First-principles data

crystal & space group & case & theory & result \\
\hline
Cr$_3$FeMn$_2$O$_8$ & R$\bar{3}$m & - & r2SCAN+U & E$_f$ -2.2 eV per atom \\
Sr2LaZn2 & P4/mbm & - & r²SCAN & bulk resistivity times mean free path along the axis where the product is largest 25.7 ×10⁻¹⁶ Ω m² \\
Hg$_2$Cs$_3$F$_9$ & P$\bar{3}$m1 & - & r²SCAN & elastic tensor component C$_{11}$ 39.9 GPa; elastic tensor component C$_{12}$ 17.0 GPa; elastic tensor component C$_{13}$ 15.6 GPa; elastic tensor component C$_{33}$ 34.7 GPa; elastic tensor component C$_{44}$ 9.0 GPa; elastic tensor component C$_{14}$ 0.1 GPa \\
AuSrGe & Pmmm & - & r²SCAN & width of the energy range where the principal components of Re ε differ in sign 0.34 eV; mean imaginary part of the interband dielectric function from 800 to 2500 nm 16 \\
Cd2NpI8 & C2/m & 237Np Mössbauer spectrum & r2SCAN+rVV10 & isomer shift at Np nuclei (NpAl$_2$ standard) 3 mm/s \\
PuScRb$_2$S$_4$ & P2/m & - & r2SCAN+rVV10 & splitting between the top valence band and the next same-spin band 0.00 eV \\
KSbF$_5$ & Cm & - & r²SCAN & mean atomic volume 17 Å³/atom \\
YSc3Au2 & Pmc21 & - & r²SCAN & Y 4d PDOS per atom integrated over occupied states 2.2; yttrium 4d band centre (filled states only, Fermi level at zero) -1.79 eV; Sc 3d PDOS per atom integrated over occupied states 1.9; scandium 3d band centre (filled states only, Fermi level at zero) -1.54 eV; Au 5d PDOS per atom integrated over occupied states 9.5; gold 5d band centre (filled states only, Fermi level at zero) -5.28 eV \\
YAu4ZnAl2 & R-3m & - & r²SCAN & intraband plasma frequency 5.89 eV; Fermi velocity v$_F$ (rms) 8.54 ×10⁵ m/s; ρλ 12.6 ×10⁻¹⁶ Ω m²; minimum plasma frequency 4.63 eV; ħω_p (max) 6.42 eV; resistivity–mean free path product along the best axis 10.9 ×10⁻¹⁶ Ω m² \\
ZrTiZn4 & F-43m & - & r²SCAN & smallest zinc–zinc separation d$_{min}$ 2.55 Å; nearest-neighbour Ti–Zn distance 2.99 Å; nearest-neighbour Zr–Zn distance 2.99 Å \\
Tl3PbNi2F9 & P-3m1 & - & r2SCAN+U & splitting between the top valence band and the next same-spin band 0.06 eV \\
Br$_3$Cl & P$\bar{1}$ & - & r2SCAN+rVV10 & effective electron mass at 11° to the c direction 0.88 mₑ; m$_e$* (12° from [1$\bar{1}$0]) 1.4 mₑ; conduction-band effective mass along the [110] axis 14 mₑ \\
FeNb$_2$B$_2$ & P4/mbm & - & r²SCAN & principal component of the electric field gradient at the niobium site -2.53 ×10²¹ V/m²; Nb quadrupolar asymmetry parameter η$_Q$ 0.96; magnitude of e²qQ/h at the Nb site 19.6 MHz; highest pure quadrupole resonance frequency of niobium 3.01 MHz; principal component of the electric field gradient at the iron site -0.64 ×10²¹ V/m²; Fe quadrupolar asymmetry parameter η$_Q$ 0.00 \\
Np$_3$URb$_3$Se$_8$ & R$\bar{3}$m & - & r2SCAN+rVV10 & splitting between the top valence band and the next same-spin band 0.10 eV \\
Ta2V3Ga & R-3m & - & r²SCAN & calculated band gap 0.0 eV \\
PdFeY$_2$C & P4/mmm & - & r²SCAN & logarithmic derivative of the magnetic moment with respect to volume 1.06; B 106 GPa \\